r²SCAN+rVV10 gives a free-standing (-111) film of 6 cation layers cut from monoclinic (P21/c) HfO2 (bare, doped with 2 Sc for Hf and 1 O vacancy per 44 Å² cell, dopants in the second cation layer) (remark: not checked against measurements; includes a move of the O vacancy to the surface) a mean CN_eff(Sc) of 6.45, a minimum distance between Sc and the oxygen vacancy of 4.68 Å and a mean per-bond change in bond vector at large distances from the dopants of 0.05 Å.